DFT results

diamond cubic Si [Fd-3m], Sn on Si's site next to interstitial H, net spin 0 μB at charge +1 and 1 μB at charge 0, in a metastable form at charge +1 by DFT (r2SCAN) (remark: one charge is never the lowest (negative U); one charge would lose its carrier to a band; from an extrapolated curve; such barriers missed their lab check, and real ones can be far lower) → height of the crossing point above the initial-state minimum in the configuration coordinate diagram, electron capture at q = +1 1.92 eV
quartz (silicon dioxide) [P3₂21, #154], Hᵢ-Ga_{Si} complex, overall spin moment 1 μB when the defect charge is -1, 0 μB when it is -2, metastable arrangement when it is -1 by DD-r2SCAN (remark: one charge is never the lowest (negative U); the pair isn't bound at some charges; one vibration describes it poorly; such barriers missed their lab check, and real ones can be far lower) → height of the crossing point above the initial-state minimum in the configuration coordinate diagram, electron capture at q = -1 0.03 eV, non-radiative electron-capture barrier by Marcus theory, starting from charge state -1 0.01 eV